Computed values

1. CaAu2 (space group Imma), r2SCAN structure, axes a < b < c: HSE06 hybrid DFT ρλ along the a axis at constant λ 12.3 ×10⁻¹⁶ Ω m², ρλ along the b axis at constant λ 20.7 ×10⁻¹⁶ Ω m², ρ₀λ product along c (constant mean free path approximation) 14.8 ×10⁻¹⁶ Ω m², ρλ product (constant mean free path, from the direction-averaged conductivity) 15.2 ×10⁻¹⁶ Ω m²
2. SrCu2Ga (space group R-3m): RPBE (remark: not checked against measurements) ρλ along the a axis at constant λ 9.05 ×10⁻¹⁶ Ω m², ρ₀λ product along c (constant mean free path approximation) 34.3 ×10⁻¹⁶ Ω m², (ρ₀λ)_avg, average over transport directions, constant mean free path 12.0 ×10⁻¹⁶ Ω m²